Calculated properties

HSE06@PBE run on AgTlGeF6 (space group F-43m), on the lattice of NaTlGeF6 finished: calculated min. direct gap = 4.920 eV
r2SCAN run on La2YBiO4Te2 (space group Amm2) (remark: doubtful: the result may have an error that comes from the set-up or the analysis) finished: effective mass of electrons = 1.20 mₑ
SevenNet-0 (machine-learned potential) run on HfZr2PtAu2Al3 (space group Amm2) finished: mean atomic volume = 18.6 Å³/atom
HISS run on C16H22N2O4S (space group P1) finished: calculated band gap = 2.91 eV
HSE06 run on In4Ga2Sb3As3 (space group P-4m2) (remark: doubtful: it includes the strain energy of another functional's geometry) finished: heat of formation = -0.27 eV/atom
r2SCAN run on Rh10TiGe5 (rhodium titanium germanide) (space group Pm) finished: DOS within ~0.4 eV of E_F = 0.479 states/eV per atom
r2SCAN+D3(BJ) run on rhombohedral Bi2Se3 (space group R-3m), -1% uniaxial strain along [11-20] finished: E_strained − E_unstrained = 0.608 meV/atom, σ (uniaxial, tension positive) = -0.659 GPa
r2SCAN run on MgLa2Cu3Al4 intermetallic (space group P-4m2), -1.2% biaxial strain in the (100) plane finished: mean atomic volume = 19.6 Å³/atom
PBEsol run on CoPd2CuSn4 intermetallic (space group P3m1) finished: DOS within ~0.2 eV of E_F = 0.561 states/eV per atom
PBEsol run on Zr4RuAlC2 (zirconium ruthenium aluminum carbide) (space group P-6m2), at 8 GPa finished: DOS within ~0.2 eV of E_F = 0.584 states/eV per atom
r2SCAN+rVV10 run on SnMgSe2 (tin magnesium selenide) (space group Pmmn) finished: mass density = 4.430 g/cc, ⟨d_NN⟩ = 2.622 Å, length of lattice vector a = 4.324 Å, b-axis length = 4.373 Å, lattice constant c = 11.93 Å, average distance from the Sn site to its 5 nearest neighbors = 2.997 Å
r2SCAN+D3(BJ)-ATM run on C18H10I2O2S2 (space group P21/c) finished: mean atomic volume = 13.0 Å³/atom
HSE06 run on Sc2Cu2Al2InSn (space group Cmmm), +2.25% biaxial strain in the (100) plane (remark: doubtful) finished: E_strained − E_unstrained = 9.915 meV/atom
r2SCAN+rVV10 run on Fe2Ir4GaAl (space group P4/mmm) finished: bulk elastic modulus = 257 GPa
B3LYP run on AuScO2 (space group R-3m), on the lattice of AgScO2 finished: isotropic shear modulus μ (Hill approximation) = 52.48 GPa, polycrystalline Young's modulus (Hill) = 139.5 GPa, elastic stiffness c11 = 210.6 GPa, elastic stiffness c12 = 70.97 GPa, elastic stiffness c13 = 89.19 GPa, elastic stiffness c33 = 340.8 GPa
OFR2 run on VMn2Ge (vanadium manganese germanide) (space group P4/mmm) finished: calculated band gap = 0.00 eV